## amorphous Ga2O3 (a-Ga2O3), Ga atom (bonded to 4 O at 1.76 to 1.91 Å), defect-free, quenched sample 5
HSE06 on r2SCAN geometries results
remark: such values missed their lab check; a learned potential made the glass
⁷¹Ga C_Q: -25.8 MHz

## amorphous In-Ga-Zn oxide (In:Ga:Zn = 1:4:1), Ga atom (bonded to 5 O; 3.63 Å from the defect) at an O vacancy holding one H (charge -1; as H on metal; the missing O was bonded to 1 In and 2 Ga; nearest metals In at 1.8 Å, Ga at 1.8 Å, Ga at 2.4 Å, Ga at 3.2 Å and Ga at 3.3 Å)
LAK on r2SCAN geometries results
remark: such values missed their lab check; a learned potential made the glass; metals trap two of the electrons, and in HSE06 such forms are almost never as stable as charge +1
⁷¹Ga C_Q: -16.3 MHz